With PBEsol ΔSCF on r2SCAN+rVV10 geometries, we obtain for a Mo atom (bonded to 4 N, and to 3 Mo of the surface) of intact adsorbed Mo(NMe2)4 on bare Mo(110) surface (surface coverage 0.89 nm⁻²) (remark: not checked against measurements; partly dissociated, with a bond stretched by over 18%; less sure for a transition metal in a compound) a core-level Mo 3d5/2 binding-energy shift (relative to Mo bonded to 4 N in gaseous Mo(NMe2)4, after adding the adsorbate-free surface's work function) of -0.31 eV.

Calculations on a Mo atom (in C8H24MoN4; bonded to 4 N, and to 2 O of the surface) of reacted Mo(NMe2)4 (inserted into a surface Si-O bond) on a-SiO2 (4.1 F/nm²) (surface coverage 0.69 nm⁻²) with PBEsol ΔSCF on r2SCAN+rVV10 geometries (remark: not checked against measurements; one small patch, and a learned potential made the glass; the surface is metastable, as it has a lower form; other products may be lower; less sure for a transition metal in a compound) yield a core-level Mo 3d5/2 binding-energy shift (relative to Mo bonded to 4 N in gaseous Mo(NMe2)4) of 0.58 eV.